DFT results

Task: estimate the r²SCAN result for MgZn2As2 (P-3m1, No. 164) (at 300 K).
Answer: median mean free path (MFP) of heat-conducting phonons 12 nm, median speed of heat-carrying phonons 2.3 km/s and median lifetime of the phonons responsible for heat conduction 4.9 ps

Q: What does r²SCAN+SOC give for holes in Cu2ZnSiSeS3 (Cm, No. 8)?
A: The thermopower at 300 K for a doping level of 1e+18 cm⁻³ is 569 μV/K, the thermopower at 300 K for a doping level of 1e+19 cm⁻³ is 374 μV/K, the thermopower at 300 K for a doping level of 1e+20 cm⁻³ is 196 μV/K and the thermopower at 300 K for a doping level of 1e+21 cm⁻³ is 96 μV/K.

Task: estimate the r²SCAN+SOC result for holes in SrIrIn4 (Pmma, No. 51) (remark: The undoped crystal's own electrons and holes change the coefficient by 10 μV/K or more up to 10²¹ per cm³ at 300 K, up to 10²¹ at 600 K and up to 10²¹ at 900 K, and the second set's often at heavier doping and lower temperature too. Those values hang on the overlap, and on giving electrons and holes the same relaxation time. HSE06 gives these bands no gap).
Answer: thermopower at 600 K for a doping level of 1e+18 cm⁻³ 3 μV/K, thermopower at 600 K for a doping level of 1e+19 cm⁻³ 3 μV/K, thermopower at 600 K for a doping level of 1e+20 cm⁻³ 3 μV/K and thermopower at 600 K for a doping level of 1e+21 cm⁻³ 2 μV/K

Q: What does r²SCAN give for Ge(TeO3)2 (P2_1/c, No. 14) (at 300 K)?
A: The κ_lat is 7.4 W m⁻¹ K⁻¹, the κ_L (isotopically pure) is 7.5 W m⁻¹ K⁻¹, the phonon thermal conductivity for a grain size of 100 nm is 4.4 W m⁻¹ K⁻¹, the phonon thermal diffusivity D_ph is 3.7 mm²/s, the ρc_v is 1.99 MJ/(m³ K) and the heat-capacity-weighted phonon–phonon linewidth in per cent of frequency is 1.3.

Task: estimate the r²SCAN+SOC result for Pt2CuIn (P4/mmm, No. 123) (remark: The undoped crystal's own electrons and holes change the coefficient by 10 μV/K or more up to 10²¹ per cm³ at 300 K, up to 10²¹ at 600 K and up to 10²¹ at 900 K, and the second set's often at heavier doping and lower temperature too. Those values hang on the overlap, and on giving electrons and holes the same relaxation time).
Answer: a-axis electrical conductivity per relaxation time σ/τ of the undoped material at 300 K 380 ×10¹⁸ per Ω m s, a-axis electrical conductivity per relaxation time σ/τ of the undoped material at 600 K 380 ×10¹⁸ per Ω m s, a-axis electrical conductivity per relaxation time σ/τ of the undoped material at 900 K 390 ×10¹⁸ per Ω m s, intrinsic c-axis conductivity per unit relaxation time (σ_c/τ) at T = 300 K 700 ×10¹⁸ per Ω m s, intrinsic c-axis conductivity per unit relaxation time (σ_c/τ) at T = 600 K 700 ×10¹⁸ per Ω m s and intrinsic c-axis conductivity per unit relaxation time (σ_c/τ) at T = 900 K 700 ×10¹⁸ per Ω m s

Q: What does r²SCAN+U and HSE06 give for MgV3O6 (P1, No. 1) (remark: signs depend on the cell's orientation)?
A: The e11 is 0.07 C/m2, the e12 is -0.30 C/m2, the e13 is 0.02 C/m2, the e14 is 0.20 C/m2, the e15 is 0.10 C/m2 and the e16 is -0.17 C/m2.

Task: estimate the HSE06 result for n-type carriers in DyCuPb (P6_3mc, No. 186).
Answer: (PF/τ)_max (300 K) 1.5 ×10¹⁰ W/(m K² s), (PF/τ)_max (600 K) 6.0 ×10¹⁰ W/(m K² s) and (PF/τ)_max (900 K) 12 ×10¹⁰ W/(m K² s)

Q: What does r²SCAN give for CaTeO4 (Pbcn)?
A: The strongest IR peak position is 361 1/cm, the IR intensity of the most intense mode is 434 km/mol, the total infrared intensity is 3556 km/mol and the highest polar LO phonon frequency is 803 1/cm.

Task: estimate the HSE06+SOC result for n-type carriers in Sr(BrO3)2·H2O (C2/c, No. 15).
Answer: (PF/τ)_max (300 K) 14 ×10¹⁰ W/(m K² s), (PF/τ)_max (600 K) 28 ×10¹⁰ W/(m K² s) and (PF/τ)_max (900 K) 36 ×10¹⁰ W/(m K² s)

Q: What does HSE06+SOC give for holes in Ag6Mo2O7ClF3 (P3m1, No. 156)?
A: The thermopower at 600 K for a doping level of 1e+18 cm⁻³ is 717 μV/K, the thermopower at 600 K for a doping level of 1e+19 cm⁻³ is 518 μV/K, the thermopower at 600 K for a doping level of 1e+20 cm⁻³ is 321 μV/K and the thermopower at 600 K for a doping level of 1e+21 cm⁻³ is 128 μV/K.

Q: What does r²SCAN give for Han purple (BaCuSi2O6) (I4_1/acd, No. 142) (at 300 K)?
A: The cutoff frequency for 50% of the phonon heat transport in 100 nm grains is 141 1/cm and the cutoff frequency for 90% of the phonon heat transport in 100 nm grains is 405 1/cm.

Q: What does r²SCAN give for chalcopyrite-type CuPN2 (remark: signs depend on the cell's orientation)?
A: The ionic contribution to the electro-optic coefficient r41 is -0.79 pm/V and the ionic contribution to the electro-optic coefficient r63 is -0.56 pm/V.

Task: estimate the r²SCAN result for RbGeB3O7 (Pna2_1, No. 33).
Answer: static relative permittivity 5

Task: estimate the r²SCAN result for Ca2MnWN4 (Pmn2_1, No. 31) (at 300 K).
Answer: median mean free path (MFP) of heat-conducting phonons 61 nm, median speed of heat-carrying phonons 2.9 km/s and median lifetime of the phonons responsible for heat conduction 18 ps

Q: What does r²SCAN+rVV10 and r²SCAN give for InAsS3 (Cmc2_1, No. 36)?
A: The strongest IR peak position is 139 1/cm, the IR intensity of the most intense mode is 932 km/mol, the total infrared intensity is 3007 km/mol and the highest polar LO phonon frequency is 357 1/cm.

Q: What does r²SCAN+U and HSE06 give for CaV4O10 (Pmm2, No. 25) (remark: signs depend on the cell's orientation)?
A: The piezoelectric charge coefficient d15 is 1.6 pC/N, the piezoelectric charge coefficient d24 is -7.7 pC/N, the piezoelectric charge coefficient d31 is 0.6 pC/N, the piezoelectric charge coefficient d32 is -1.1 pC/N and the piezoelectric charge coefficient d33 is 3.0 pC/N.

Task: estimate the r²SCAN result for HoSeF (Pnma, No. 62) (remark: 4f levels left out).
Answer: calculated direct gap E_g^dir 3.70 eV

Q: What does r²SCAN+SOC give for holes in cubic sodium chlorate (remark: The holes are so heavy that they may hop rather than move in bands, which the calculation assumes)?
A: The thermopower at 600 K for a doping level of 1e+18 cm⁻³ is 838 μV/K, the thermopower at 600 K for a doping level of 1e+19 cm⁻³ is 640 μV/K, the thermopower at 600 K for a doping level of 1e+20 cm⁻³ is 441 μV/K and the thermopower at 600 K for a doping level of 1e+21 cm⁻³ is 239 μV/K.

Task: estimate the r²SCAN result for Ge 3d core electrons in orthorhombic zinc germanium dinitride (Pna2_1, No. 33) (reference: germanium, in space group 227).
Answer: core-level-to-VBM binding energy difference 28.86 eV, core-level shift (CLS) -0.50 eV, initial-state shift -1.14 eV and final-state contribution to the core-level shift 0.64 eV

Q: What does r²SCAN give for CrB-type strontium monosilicide?
A: The plasma frequency along the a axis is 2.1 eV, the Drude plasma frequency along b is 1.4 eV and the plasma energy along the c axis is 3.0 eV.

Task: estimate the r²SCAN+rVV10 result for BaZnMnTe3 (Cmcm, No. 63) (at 300 K).
Answer: cutoff frequency for 50% of the phonon heat transport 39 1/cm and cutoff frequency for 90% of the phonon heat transport 88 1/cm

Q: What does r²SCAN+rVV10 give for Sc2VTe4 (Cm) (at 600 K)?
A: The κ_lat is 2.1 W m⁻¹ K⁻¹, the κ_L (isotopically pure) is 2.1 W m⁻¹ K⁻¹, the phonon thermal conductivity for a grain size of 100 nm is 1.6 W m⁻¹ K⁻¹, the phonon thermal diffusivity D_ph is 1.4 mm²/s, the ρc_v is 1.49 MJ/(m³ K) and the heat-capacity-weighted phonon–phonon linewidth in per cent of frequency is 2.9.

Task: estimate the r²SCAN result for ordered ZnSe0.8S0.2 (P3m1, No. 156).
Answer: n_o 2.466 and index of refraction for c-polarized light 2.487

Task: estimate the r²SCAN+U result for Mg(VO)2(PO4)2 (C2/m, No. 12) (at 600 K).
Answer: cutoff frequency for 50% of the phonon heat transport in 100 nm grains 105 1/cm and cutoff frequency for 90% of the phonon heat transport in 100 nm grains 427 1/cm